Compound; Symmetry; System; Theory; Remark; Mean outward shift of the defect site's first shell of neighbours [Å]; Largest shift of a host atom [Å]
FeTa₂K₃O₉; P3̄m1; neutral iron-on-tantalum antisite defect (Fe(Ta)), cell size N_atoms = 30; r²SCAN; -; 0.014; 0.099
TiCrAgS₄; P2; neutral sulfur vacancy defect (v(S)) (next to 2 Ag, 1 Cr and 2 Ti), cell size N_atoms = 28; r²SCAN; -; -0.370; 1.906
Al6PAs5; P-4m2; neutral Al vacancy (site 3 of 3), 48-atom cell; r²SCAN; doubtful: the cell, or its vacuum, may be too small for this result; 0.295; 0.743
Cu₂NiMn; I4̄m2; neutral nickel-on-manganese antisite defect (Ni(Mn)), cell size N_atoms = 32; GGA-PBEsol; -; -0.023; 0.029
Mg3Y3AgCuZn; P-6; neutral Ag-on-Y antisite, 27-atom cell; r²SCAN; -; -0.087; 0.178
ZnAgAu₂; P4/mmm; neutral silver-on-gold antisite defect (Ag(Au)), cell size N_atoms = 32; r²SCAN; -; -0.004; 0.056
Cu₁₀ZrSc; Pmmm; neutral copper vacancy defect (v(Cu)) (site 4 of 5), cell size N_atoms = 24; r²SCAN; -; -0.028; 0.072
V₂NbTa₃C₃; Cm; neutral tantalum vacancy defect (Va(Ta)) (site 3 of 3), cell size N_atoms = 27; r²SCAN; -; 0.074; 0.092
BaVSnF6; P1; neutral F vacancy (site 5 of 6), 27-atom cell; GGA-PBEsol; -; -0.407; 0.663
ordered ZnS₀.₁₂₅Se₀.₈₇₅; P3m1; neutral selenium vacancy defect (v(Se)) (site 1 of 7), cell size N_atoms = 48; r²SCAN; -; -0.399; 0.650
ScPd5In2; I4/mmm; neutral Sc vacancy, 32-atom cell; r²SCAN; -; -0.011; 0.059
ordered CuGa₀.₅Al₀.₅O₂; Pmma; neutral oxygen vacancy defect (v(O)) (next to 1 Al, 1 Cu and 2 Ga), cell size N_atoms = 32; r²SCAN; -; -0.119; 0.362
In₂AuLa₃Mg₃; P31m; neutral lanthanum vacancy defect (v(La)), cell size N_atoms = 27; r²SCAN; -; -0.016; 0.158
Bi₄InTe₇; P3̄m1; neutral bismuth vacancy defect (v(Bi)) (site 1 of 2), cell size N_atoms = 36; r²SCAN+D3(BJ); -; 0.027; 0.305
Sc3Cu2Al7; C2/m; neutral Sc vacancy (16-fold site), 36-atom cell; r²SCAN; -; 0.008; 0.126
TiCaO₃; R3̄; neutral calcium-on-titanium antisite defect (Ca(Ti)), cell size N_atoms = 40; HSE06; -; 0.266; 0.509
Sc4Au3In; R-3m; neutral Au vacancy (14-fold site), 32-atom cell; r²SCAN; -; -0.043; 0.216
Ga₃Co₄Cr; P4/mmm; neutral cobalt vacancy defect (v(Co)) (8-fold site), cell size N_atoms = 32; r²SCAN; doubtful; -0.038; 0.045
ZnCuY₂As₂O₂; P4̄m2; neutral zinc vacancy defect (v(Zn)), cell size N_atoms = 32; r²SCAN; -; -0.101; 0.160
Pd12Au3Sb; P4/mmm; neutral Pd vacancy (site 4 of 5), 32-atom cell; r²SCAN; -; -0.039; 0.079
ZnRhSc₂; Fm3̄m; neutral zinc-on-scandium antisite defect (Zn(Sc)), cell size N_atoms = 32; r²SCAN; -; -0.051; 0.131
Al₄Pt₃IrSr₂; P4̄m2; neutral platinum vacancy defect (v(Pt)) (4-fold site), cell size N_atoms = 30; r²SCAN; -; -0.164; 0.185
Ru2Cl5I; Amm2; neutral Cl vacancy (site 3 of 3), 32-atom cell; r²SCAN+rVV10; -; 0.109; 0.254
In₄CuPd₂; R3̄m; neutral copper-on-palladium antisite defect (Cu(Pd)), cell size N_atoms = 28; r²SCAN; -; -0.033; 0.059